* C (Fmmm), ultrathin sheet, 2-layer: DFT (PBE) (remark: doubtful: it includes the strain energy of another functional's geometry) energy of cleavage -0.1 J/m²
* Ga2Al3As3Sb2 (P1), neutral point defect Al_Sb (next to 3 Al and 1 Ga), supercell size: 30 atoms: DFT (PBEsol) (remark: doubtful: the moment doesn't fit the electron count, so bands are partly filled on this k-mesh) theoretical gap between the highest occupied and lowest unoccupied levels 0.000 eV
* layered hexagonal AlN, neutral point defect Vac_N, supercell size: 32 atoms: PW91 (remark: doubtful: the moment doesn't fit the electron count, so bands are partly filled on this k-mesh) theoretical maximum gap around the Fermi energy 2.241 eV, theoretical gap between the highest occupied and lowest unoccupied levels 0.000 eV [expt.: undoped AlN (2H, P63mc): band gap = 6.2 eV (direct)]
* NaLiTa2O6 (R3): DFT (LDA) (remark: doubtful) average electron effective mass 0.88 m₀
* 2H-GeC, neutral point defect Vac_C, supercell size: 48 atoms: DFT (PBE) net spin magnetic moment per cell 2 μ_B, highest spin moment of any atom 0.110 μ_B
* Bi4Sb2Te9 (C2/m), ultrathin sheet, 2-layer: rVV10 (remark: doubtful) energy of cleavage 0.4 J/m²
* CoCu (P-6m2), (11-20) face, 5.0 Å thick film: DFT (PBE) magnetic moment 0.9 μ_B/atom
* rock-salt LaSb (Fm-3m), neutral point defect Vac_Sb, Sb-rich limit, 32-atom supercell: DFT (PBE) formation enthalpy 3.0 eV